At the rVV10 level, COTe in R3m (at 2 GPa) shows a m$_{h}$* (harmonic average over directions) of 1.121 m_e.
According to r²SCAN, TiPtS3Se in Pm has a calculated smallest valence-to-conduction band gap at the same k-point of 0.946 eV.